Simulation summary

Q: What does r2SCAN meta-GGA give for a substrate-free layer, 4.95 nm thick, parallel to the (111) plane of intermetallic Al3Sc (#221) (21 atomic layers)?
A: The relaxed d_1,2 (top layer = 1) is 2.422 Å, the relaxed d_2,3 (top layer = 1) is 2.383 Å and the relaxed d_3,4 (top layer = 1) is 2.360 Å.

Task: estimate the RPBE result for an isolated Mo adatom on a pseudomorphic Rh monolayer on Ru(0001) (remark: the same calculation in r2SCAN+rVV10 missed its lab check on metal adatoms; the added element's arrangement is assumed).
Answer: Ead, free-atom reference (negative for exothermic adsorption) -4.117 eV

Task: estimate the r²SCAN+rVV10 result for the fluorinated (0001) face of wurtzite-structure ZnO bearing 5.6 fluorine bridges per square nanometer, plus 2 fluorine atoms in place of each of 5.5 oxygen atoms per square nanometer (1.08 nm² cell) (remark: the polar slab has an unscreened field).
Answer: q_Zn from Bader analysis before modification, averaged over surface Zn that will bond to 1 added F 1.29 e, Q_Bader (mean, after modification) of surface Zn bonded to 1 added F 1.32 e, avg. Zn-O back bond length, surface before modification, intact bonds, surface Zn with 1 added F 1.971 Å and final mean length of surviving Zn–O back bonds at surface Zn coordinated by 1 added F 1.946 Å

Q: What does rev-vdW-DF2 give for Ru(cyclo[CH2CHCHCHCHCH])(C6H6) adsorbed on Al-terminated RuAl(100) (remark: some starts fell apart, so it may be short-lived)?
A: The Bader charge on the adsorbate (net) is -2.60 e, the Δφ on adsorption at 1.61 nm² per adsorbate is 0.17 eV and the largest harmonic frequency of the adsorbed species is 3101 1/cm.

Q: What does PBEsol on HSE06 geometries give for a defect pair of C substituting for O and P substituting for Si (C_O–P_Si) in alpha-quartz SiO2 (charge 0, spin 1/2, about C1 symmetry, nucleus: O with 2 Si at 1.60 to 1.62 Å, 2.77 Å from the atom with the most spin)?
A: The ¹⁷O A_iso is -2.71 MHz, the anisotropic ¹⁷O hyperfine coupling constant b (A∥ = a + 2b) is -1.11 MHz, the oxygen-17 quadrupole coupling constant (QCC) is -5.00 MHz and the Voronoi spin population of the atom is 0.006 electrons.

Task: estimate the transition-state theory on optB88-vdW//r²SCAN+rVV10 result for H2 adsorbed on a full inhibitor layer of acetic acid (bound by AcOH → C2H3O2* + ½ H2; 7.4 per nm²) on clean W(110) (1.48 nm² cell, gas at 10 Pa) (remark: r2SCAN+rVV10 missed its lab check on layers' densities and losses).
Answer: log10 of the equilibrium fractional coverage of the molecular (non-dissociated) precursor state at 250 °C, ignoring its reactions -7.2

Task: estimate the rev-vdW-DF2 result for Al(N(CH3)2)2(acac) adsorbed on Al/Rh-terminated RhAl(110) (acac: acetylacetonate).
Answer: longest C–O bond in the adsorbed species 1.47 Å, longest Al–N bond in the adsorbed species 1.88 Å and longest C–N bond in the adsorbed species 1.48 Å

Q: What does HSE06 on r²SCAN geometries give for an In atom (neighbours O at 2.13, 2.17, 2.18, 2.19, 2.25 and 2.26 Å; nearest metal In at 2.99 Å; 2.72 Å from the defect) at interstitial H (charge +1; as a hydroxyl; nearest metals Zn at 2.5 Å, Zn at 2.6 Å, In at 2.7 Å, In at 2.8 Å and Ga at 2.9 Å) in a-In–Ga–Zn–O with cation ratio In:Ga:Zn = 1:1:2 (remark: such values missed their lab check, which had only other elements; a learned potential made the glass; includes a lasting rearrangement of the glass)?
A: The ¹¹⁵In C_Q is 144 MHz and the quadrupolar asymmetry parameter ηQ is 0.71.

Q: What does r²SCAN + SOC give for L12 YPt3 (#221) (r2SCAN structure)?
A: The ⟨vF⟩ is 4.67 ×10⁵ m/s.

Q: What does DD-PBE0 on r²SCAN geometries give for an added La atom in a-AlN (Fermi level at mid-gap) (remark: not checked against measurements; a learned potential made the glass)?
A: The energetically favored charge state is 1 e.

Task: estimate the r²SCAN+rVV10 result for SiMe3(NMe2) adsorbed on bare θ-TaN(0001), ending in Ta (coverage 1.12 per nm², intact) (remark: the surface is metastable, as it has a lower form; at best metastable, as a reacted form is lower in r2SCAN+rVV10).
Answer: Bader charge on the adsorbate (net, positive for electron loss) -0.20 e and adsorption-induced work function change -1.84 eV

Q: What does B2GP-PLYP-D3(BJ)//ωB97X-D3(BJ) give for gaseous CoCl(CO)3 (name: tricarbonylchlorocobalt) (remark: not checked against measurements; a ground state's spin is unsure; spin-contaminated)?
A: The EA_ad is 1.56 eV.

Q: What does HSEsol give for Ta substituting for Ga (Ta_Ga) in gallium nitride GaN (in its lowest form at each charge) (remark: not checked against measurements)?
A: The lowest eigenvalue of the elastic dipole tensor in charge state +1, with the Fermi level at the VBM (positive for lattice expansion) is 2.5 eV, the elastic dipole tensor, middle principal component, q = +1, EF at VBM, positive if the defect expands the lattice is 8.8 eV and the P1 in the +1 charge state for EF = Ev (elastic dipole principal values ordered P1 ≥ P2 ≥ P3, positive for dilatation of the crystal) is 11.8 eV.

Task: estimate the optB88-vdW//rev-vdW-DF2 result for the reaction Ti(NH3)CpCl2* → Ti(NH2)CpCl2* + H* on N/Ti-terminated TiN(100) (remark: the same calculation in rev-vdW-DF2 missed its lab check).
Answer: energy barrier for the surface reaction from the adsorbed initial state 0.89 eV

Q: What does r²SCAN+rVV10//rev-vdW-DF2 give for CH3CH2OH(ads) on Ir(111) (remark: the same calculation in rev-vdW-DF2 missed its lab check on binding energies)?
A: The harmonic free energy of adsorption at 10 Pa and 200 °C is 0.23 eV, the harmonic free energy of adsorption at 10 Pa and 300 °C is 0.48 eV and the harmonic free energy of adsorption at 10 Pa and 400 °C is 0.72 eV.

Task: estimate the r²SCAN-D4//ωB97X-D3(BJ) result for e + TaClBr3 → Br + TaClBr2+ + 2e (dissociative ionization, gas phase) (remark: not checked against measurements).
Answer: reaction threshold energy from thermochemistry at 0 K 11.13 eV

Task: estimate the HSE06 on r²SCAN geometries result for an O atom (bonded to 3 In and 1 Zn; 2.70 Å from the defect) at an O vacancy (charge +2; the missing O was bonded to 4 In; nearest metals In at 2.3 Å, In at 2.5 Å, In at 2.6 Å, In at 2.7 Å and Zn at 3.2 Å) in amorphous In-Zn oxide (In:Zn = 5:1) (remark: such values missed their lab check; a learned potential made the glass).
Answer: NQCC C_Q for ¹⁷O -2.63 MHz

Task: estimate the rev-vdW-DF2 result for an adatom of Pt on free-standing monolayer 1T-HfS2.
Answer: stable defect charge q (EF = midgap) 0.00 e

Task: estimate the r2SCAN meta-GGA result for an O atom (bonded to 3 In and 1 Zn; 3.12 Å from the defect) at an O vacancy holding one H (charge -1; as H on metal; the missing O was bonded to 1 In and 2 Zn; nearest metals Zn at 1.9 Å, Zn at 2.2 Å, In at 2.4 Å, In at 2.8 Å and Zn at 3.1 Å) in a-In–Ga–Zn–O with cation ratio In:Ga:Zn = 2:1:3 (remark: not checked against measurements; a learned potential made the glass; it may ionize in a larger cell; metals trap two of the electrons, and in HSE06 such forms are almost never as stable as charge +1; without the cell's charged background, about 0.2 eV higher per unit of positive charge; with the core hole its sign may differ).
Answer: O 1s BE shift (initial state only) vs. mean O BE of the defect-free film 0.21 eV and initial-state O 1s core-level binding energy shift relative to the same atom in the defect-free structure 0.32 eV

Q: What does HSE06 hybrid DFT give for a defect pair of a substitutional Ga atom and the C interstitial (Ga_Si–C_i) in Si (charge 0, spin 1/2, about C2v symmetry)?
A: The integrated spin density summed over all C sites is 0.62 electrons, the integrated spin density summed over all Ga sites is 0.00 electrons and the integrated spin density summed over all Si sites is 0.39 electrons.

Q: What does r2SCAN meta-GGA give for (11-26)/(11-26) symmetric tilt interface with common [1-100] axis between two grains of hcp Re (remark: not checked against measurements)?
A: The work of separation W_sep to relaxed, clean crystal surfaces is 5.61 J m⁻² and the bulk W_sep on the GB planes is 7.19 J m⁻².

Task: estimate the r2SCAN meta-GGA result for a stack of SiO2 on diamond(111) (interface 1) (remark: one small model of the interface; the same calculation in HSE06 missed its lab check).
Answer: valence band offset (VBM of diamond less that of amorphous SiO2) 3.30 eV and conduction band offset (CBM of amorphous SiO2 less that of diamond) -1.29 eV

Q: What does HSE06 on r²SCAN+rVV10 geometries give for an antiparallel bilayer of CdI2-type CaCl2 on InSe in AbbA CbA stacking (sites lettered from the bottom, anions in capitals, strained to a common lattice) (remark: not checked against measurements)?
A: The VBM relative to the vacuum level above (at 0.22 of the way from Γ to K) is -6.346 eV, the proportion of the valence-band-edge state localised in layer 1 from the bottom is 98 %, the proportion of the valence-band-edge state localised in layer 2 from the bottom is 2 %, the CBM energy at the Γ point referenced to the top-surface vacuum level is -4.022 eV, the layer 1 character of the conduction-band minimum (bottom layer = 1) is 98 % and the layer 2 character of the conduction-band minimum (bottom layer = 1) is 2 %.

Q: What does r²SCAN+rVV10 give for an O atom (bonded to C and Si) of intact adsorbed SiPh(OMe)3 on monoclinic HfO2(-111) hydroxylated to 2.3 bridged and 2.3 terminal OH groups/nm² (coverage 0.76 per nm²)?
A: The internuclear distance of the oxygen-carbon bond is 1.41 Å, the internuclear distance of the oxygen-silicon bond is 1.68 Å and the z coordinate relative to the highest non-hydrogen atom of the slab without adsorbate is 2.5 Å.

Task: estimate the r²SCAN+rVV10 result for the reaction Al-N + HCl → Al-Cl + H-N of one molecule with one Al-N bond in AlN in non-crystalline form (at one 1.89 Å bond picked as typical, with the attacked Al bonded to 4 N, and the leaving N to 4 Al at angles of 100°, 121° and 122° to the bond) (remark: a learned potential made the glass; other bonds change too; the molecule falls apart with no barrier; the attacked bond doesn't fully break).
Answer: zero-point vibrational energy correction to the reaction energy (isolated molecule and bare glass as reactants) 0.20 eV

Task: estimate the harmonic transition-state theory on rev-vdW-DF2 result for the surface reaction CH3NCH2_ads → CH2NCH2_ads + H_ads on tetragonal MoSi2(110) terminated by both Mo and Si atoms (remark: this method missed its lab check on barriers).
Answer: log10 kf(200 °C) in s⁻¹ 4.7, log10 kf(300 °C) in s⁻¹ 6.2, log10 kf(400 °C) in s⁻¹ 7.2, log10 of the reverse rate coefficient in s⁻¹ per surface site at 300 °C, for unit coverages of the reacting species 8.7 and common logarithm of the reaction probability per molecule striking the surface from the gas at 300 °C 0.0

Q: What does CCSD(T)//ωB97X-D3(BJ) give for gaseous CoF(OH) (name: fluoro(hydroxo)cobalt) (remark: not checked against measurements; spin-contaminated)?
A: The vertical electron affinity is 1.61 eV, the EA_ad is 1.67 eV and the E(neutral) − E(anion) at the anion's equilibrium geometry is 1.81 eV.

Task: estimate the r²SCAN+rVV10//rev-vdW-DF2 result for the NiSi(010) surface step NH3(ad) → NH2(ad) + H(ad) (Ni/Si-terminated, cell edges b < a < c) (remark: the same calculation in rev-vdW-DF2 missed its lab check).
Answer: energy barrier for the surface reaction from the adsorbed initial state 0.62 eV and transition-state energy referenced to the vapour-phase reactant -0.69 eV

Task: estimate the RPBE//r²SCAN+rVV10 result for Cl-adsorbed NiAl(110) (θ = 17.3 Cl/nm², initially adsorbate-free surface) (0.92 nm² cell) (remark: a rebuilt layer, which a real surface needn't reach; r2SCAN+rVV10 missed its lab check on level shifts).
Answer: work function Φ 6.19 eV and work function shift with respect to the unmodified surface 1.57 eV

Q: What does r2SCAN meta-GGA give for the strontium iridium boride SrIr2B2 (#70) (r2SCAN structure, axes a < b < c)?
A: The (ρ₀λ)_a, constant mean free path is 43.4 ×10⁻¹⁶ Ω m², the ρλ along the b axis at constant λ is 28.5 ×10⁻¹⁶ Ω m², the ρλ along the c axis at constant λ is 67.0 ×10⁻¹⁶ Ω m² and the resistivity-mean free path product ρλ in the constant-λ approximation (from the orientationally averaged conductivity) is 41.1 ×10⁻¹⁶ Ω m².

Q: What does r2SCAN meta-GGA give for an O atom (bonded to 1 In and 3 Zn; 3.09 Å from the defect) at an O vacancy (charge +2; the missing O was bonded to 1 In, 1 Ga and 2 Zn; nearest metals Ga at 1.9 Å, In at 2.4 Å, Zn at 2.4 Å, Zn at 2.9 Å and Zn at 3.0 Å) in a-In–Ga–Zn–O with cation ratio In:Ga:Zn = 3:1:2 (remark: such values missed their lab check; a learned potential made the glass; includes a lasting rearrangement of the glass)?
A: The NQCC C_Q for ¹⁷O is 4.75 MHz and the quadrupolar asymmetry parameter ηQ is 0.07.

Task: estimate the r²SCAN + SOC + Boltzmann transport with a constant mean free path result for the platinum phosphide Pt5P2 (#15) (r2SCAN structure, axes b < c < a) (remark: the same calculation in r2SCAN missed its lab check).
Answer: apparent carrier density 1/(e·abs(⟨RH⟩)) at 295 K 5.09 ×10²² cm⁻³ and μH(295 K) per nm of mean free path 0.554 cm2/V·s